Task: estimate the ωB97X-D3(BJ) result for the transition state for the gas-phase ligand-exchange reaction IrCl(CO)3 + SiH2I2 → IrI(CO)3 + SiH2ClI (singlet path).
Answer: Si-Cl distance (forming bond) 2.26 Å and Si-Cl Mayer bond order (forming bond) 0.76

Q: What does ωB97X-D3(BJ) give for the transition state for the gas-phase ligand-exchange reaction RhCl3 + SiH2I2 → RhCl2I + SiH2ClI (singlet path)?
A: The Si-Cl distance (forming bond) is 2.42 Å and the Si-Cl Mayer bond order (forming bond) is 0.60.

Q: What does ωB97X-D3(BJ) give for the abstraction VCl4(g) + SiCl3(g) → VCl3(g) + SiCl4(g)?
A: The Si-Cl distance (new bond in the second product) is 2.02 Å, the Si-Cl Mayer bond order (new bond in the second product) is 1.25 and the Hirshfeld charge on the Si in the second product is 0.34 e.

Q: What does ωB97X-D3(BJ) give for vapor-phase GeH2 insertion into a bond of SiH2Cl2 producing GeH2ClSiH2Cl?
A: The Si-Cl distance (reacting bond in the first reactant) is 2.04 Å, the Si-Cl Mayer bond order (reacting bond in the first reactant) is 1.18 and the Hirshfeld charge on the Si in the first reactant is 0.35 e.